An O atom (bonded to 2 In, 1 Ga and 1 Zn at 1.83 to 2.26 Å) in a-InGaZnO$_{4}$ model prepared by cooling at 3 K/ps (defect-free, melt-quenched sample 2) was studied in r²SCAN (remark: such values missed their lab check; a learned potential made the glass), where its ¹⁷O NMR quadrupolar coupling parameter C_Q equals 3.89 MHz and its electric-field-gradient (EFG) asymmetry η equals 0.70.